Simulation summary

Compound; Symmetry; Functional; Remark; Energy of mixing ΔE_mix (reference states: RuO2 and WO2, both in space group P42/mnm) [meV atom⁻¹]
RuW3O8; Immm; HISS; doubtful: the cell and its end members may not have kept one structure; -158.6